At the PBEsol on HSE06 geometries level, interstitial H (charge -1; 8.9 Å into the Si0.75Ge0.25 from the interface; nearest its centre are H at 0.0 Å, Si at 1.7 Å and Si at 2.4 Å) in a stack of SiO2 on Si0.75Ge0.25(001) strained to Si (remark: atoms' shifts narrowly missed their lab check; one small model of the interface; the alloy is an ordered stand-in) shows an initial-state Si 2p binding-energy shift caused by the defect (mean over 2 atoms 2.9 Å from the defect's centre) of -0.24 eV, an initial-state Ge 2p binding-energy shift caused by the defect (one atom 4.2 Å from the defect's centre) of -0.58 eV, an initial-state Si 2p binding-energy shift caused by the defect (mean over 2 atoms 4.3 Å from the defect's centre) of -0.24 eV and an initial-state Ge 2p binding-energy shift caused by the defect (mean over 3 atoms 4.5 Å from the defect's centre) of -0.22 eV.